We ran DFT-PBEsol on Lu3AlN (Pm-3m, cubic) and found that its ν (Hill average) is 0.196, its v_L (polycrystal) is 4.681 km s⁻¹, its transverse wave speed c_T in a polycrystalline solid is 2.879 km s⁻¹ and its Debye characteristic temperature from elastic data is 352.9 K.
We ran PBEsol+D3(BJ) on Ba2CdSb2 (Cmc21) and found that its calculated E_g is 0.41 eV.
We ran DFT-r2SCAN on Cd3SeTe2 (Pmm2, orthorhombic) and found that its mass per unit volume is 5.629 g cm⁻³, its average nearest-neighbor distance is 2.739 Å, its unit cell dimension a is 4.543 Å, its b-axis length is 13.64 Å, its length of lattice vector c is 6.394 Å and its avg. NN distance at the Cd site (4 neighbors) is 2.780 Å.
When Na3AuO (Pm-3m, cubic) is calculated with BEEF-vdW, the second-order elastic constant C44 is 19.23 GPa, the ν (Hill average) is 0.236, the v_L (polycrystal) is 3.529 km s⁻¹, the transverse wave speed c_T in a polycrystalline solid is 2.073 km s⁻¹ and the Debye characteristic temperature from elastic data is 252.3 K.
We ran r²SCAN+D4 on KLaO2 (P63/mmc, hexagonal) and found that its calculated E_g is 4.24 eV.
When Sr2NiAl2Ga (P-6m2, hexagonal) is calculated with DFT (LDA), the E_form is -0.28 eV per atom.
We ran DFT-PBEsol on Ta3V2N5 (P-6m2, hexagonal) and found that its second-order elastic constant C33 is 874.0 GPa, its second-order elastic constant C44 is 247.5 GPa, its ν (Hill average) is 0.210, its v_L (polycrystal) is 7.553 km s⁻¹, its transverse wave speed c_T in a polycrystalline solid is 4.576 km s⁻¹ and its Debye characteristic temperature from elastic data is 703.7 K.
When ZrMo2O8 (Pmn21) (+0.8% biaxial strain in the (001) plane) is calculated with DFT-r2SCAN (remark: without LO-TO splitting), the maximum zone-center phonon frequency (no LO-TO splitting) is 1014 cm⁻¹.
When Ca2PtGaO6 (R-3, rhombohedral) (pressurized to 12 GPa) is calculated with DFT (LDA), the calculated E_g is 0.00 eV.
When Pd2AgAs (Fm-3m, cubic) is calculated with PBEsol+DMFT, the maximum long-time d-shell magnetic moment in the paramagnetic phase is 0.016 μ_B, the largest instantaneous d-shell magnetic moment is 0.703 μ_B and the quasiparticle mass enhancement is 1.030.
We ran rev-vdW-DF2 on IrNiSi2 (Pmc21, orthorhombic) and found that its E_form is -0.58 eV per atom.
When CdZn4S5 (R3m) is calculated with DFT-r2SCAN, the CBM effective mass is 0.19 m_e.